First-principles data

compound & space group & case & theory & remark & indium-115 isotropic HFC constant [MHz] & ¹¹⁵In dipolar hyperfine coupling T (A∥ = A$_{iso}$ + 2T) [MHz] \\
\hline
bixbyite indium(III) oxide & Ia$\bar{3}$, no. 206 & W–vacancy complex (WIn–VIn), charge +1, spin 1/2, on the In site with 6 O at a mean 2.18 Å and the In site with 6 O at a mean 2.19 Å, about C1 symmetry, nucleus: In with 6 O at 2.07 to 2.30 Å, 2.3 Å from the atom with the most spin & PBEsol on HSE06 geometries & this charge is never the stable one; the isotropic part lacks core polarization & -138 & -2.16 \\